Calculated properties

pristine TiN(100) after an uptake of 22.4 O atoms nm⁻², recoil ejection of Ti from the surface, 14.77 eV primary knock-on atom Ti, 2.15 Å deeper than the outermost atom, 5 Ti–O bonds to the slab, directed along the normal toward vacuum, 0.71 nm² cell, 0 K, one simulation | r2SCAN molecular dynamics | local magnetic moment in the atomic spheres of the Ti at 7.18 fs 0.00 Bohr magnetons | local magnetic moment in the atomic spheres of the Ti at 15.03 fs 0.85 Bohr magnetons | local magnetic moment in the atomic spheres of the Ti at 22 fs 1.33 Bohr magnetons | local magnetic moment in the atomic spheres of the Ti at 31.2 fs 1.71 Bohr magnetons | local magnetic moment in the atomic spheres of the Ti at 41.99 fs 1.87 Bohr magnetons | local magnetic moment in the atomic spheres of the Ti at 53.05 fs 2.10 Bohr magnetons